First-principles data

Ge2SeTe (R3m), sheet, 2 layers
functional: vdW-DF-cx
remark: doubtful
work function: 3.43 eV

Pt3Te2(10-10) surface (R32, No. 155), 7.8 Å film
functional: HSE06
work function: 4.79 eV

NiAgCu2In2(11-20) surface (P3m1, No. 156), 4.4 Å film
functional: optPBE-vdW
work function: 4.36 eV

ZrS(100) surface (P4/nmm, No. 129), 5.4 Å film
functional: PBEsol
remark: doubtful: the cell's symmetry or starting geometry may have kept it from a lower structure
work function: 3.66 eV

Zr2Co2Al(010) surface (Immm, No. 71), 10.4 Å film
functional: HSE06
work function: 3.94 eV

Ir3Co, (100) slab, about 8 Å thick
functional: r2SCAN
remark: doubtful
work function: 5.22 eV

BaMgGa3(100) surface (I-4m2, No. 119), 6.8 Å film
functional: HSE06
work function: 3.57 eV

TiVCrMn (F-43m), (110) surface, 8.2 Å film
functional: r2SCAN
work function: 4.68 eV

Ti2CoCu (Fm-3m), (110) surface, 4.2 Å film
functional: r2SCAN
work function: 3.99 eV

Nb2Rh(101) surface (I4/mcm, No. 140), 10.0 Å film
functional: r2SCAN
work function: 4.25 eV

Nb2TiVO8(100) surface (Cmmm, No. 65), 9.9 Å film
functional: PBEsol
remark: doubtful: the cell isn't fully relaxed
work function: 4.57 eV

HfPt2, (101) slab, about 13 Å thick ({301} on the underlying tetragonal axes)
functional: optB86b-vdW
work function: 5.03 eV

YVGe(100) surface (P4/nmm, No. 129), 7.7 Å film
functional: LDA
work function: 3.80 eV

V4MnAl(110) surface (P4/mmm, No. 123), 6.3 Å film
functional: r²SCAN+rVV10
remark: doubtful
work function: 4.76 eV

TaCrN(10-10) surface (P31m, No. 157), 4.4 Å film
functional: r²SCAN+rVV10
work function: 3.93 eV

Fe3Ni2(100) surface (Pmna, No. 53), 6.0 Å film
functional: r2SCAN
work function: 4.80 eV

Sr5Si4, (010) slab, about 7 Å thick, with La for the outermost Sr
functional: r2SCAN
work function: 3.30 eV

YRh2GaSi (P4/nmm), (100) surface, 4.1 Å film
functional: r²SCAN+SOC
work function: 4.15 eV

La3Ni2Ge2(100) surface (Immm, No. 71), 8.5 Å film
functional: LDA
work function: 3.37 eV

PtVMoSe6 (Cm, No. 8), freestanding sheet, 2 layers
functional: HSE06
work function: 5.75 eV

Sc6Cu5Zn(010) surface (Cmmm, No. 65), 13.7 Å film
functional: SG4
work function: 3.50 eV

Y2CuAs2, (11-20) slab, about 8 Å thick (on the ordered crystal's own axes), with Li for the outermost Cu
functional: PBEsol
work function: 3.10 eV

Ti2Si(10-10) surface (P-62m, No. 189), 17.7 Å film
functional: GAM
work function: 3.79 eV

mu-Ta6Fe7(10-11) surface, 4.1 Å film
functional: PBEsol
work function: 4.15 eV

SnBiSe3(010) surface (P2_1/m, No. 11), 6.0 Å film
functional: WC
work function: 4.69 eV

MgHfBi, (100) slab, about 11 Å thick ({110} on the underlying tetragonal axes), with Hg for the outermost Mg
functional: LDA
work function: 3.98 eV

InCl3, Zn substituting for In in a sheet, 1 in 8
functional: r2SCAN
work function: 8.32 eV

Sc5CoAg4(110) surface (P4/mmm, No. 123), 9.2 Å film
functional: HSE06
remark: doubtful
work function: 3.50 eV

ScTe(110) surface (P4/nmm, No. 129), 8.4 Å film
functional: PBEsol
work function: 3.30 eV

Hf2InC(11-20) surface (R3m, No. 160), 8.2 Å film
functional: vdW-DF
work function: 3.01 eV

Co3Ni(11-20) surface (R-3m, No. 166), 4.9 Å film
functional: HSE03
work function: 4.32 eV

Y4PdZn2Al(10-10) surface (R-3m, No. 166), 5.7 Å film
functional: HSE06
work function: 3.18 eV